{"formula": "BiSbSeTe2", "case": "two-dimensional structure", "xc": "MACE-MPA-0 (machine-learned potential)", "E_f [eV/atom]": -0.27}
{"formula": "epsilon-GaTe", "sg": "P-6m2", "measured": "GaTe (C2/m): formation enthalpy = -78 kJ/mol (298 K, calorimetry)", "xc": "PET-OMAD-S (machine-learned potential)", "remark": "doubtful: it includes the strain energy of another functional's geometry", "E_f [eV/atom]": -0.31}
{"formula": "hexagonal Pt3Ti3GeSi2", "sg": "P-62m, No. 189", "xc": "MACE-MPA-0 (machine-learned potential)", "E_f [eV/atom]": -0.89}
{"formula": "Sr2Hf2SiCl5", "sg": "Immm", "xc": "DFT (r2SCAN)", "remark": "doubtful: it includes the strain energy of another functional's geometry", "E_f [eV/atom]": -1.76}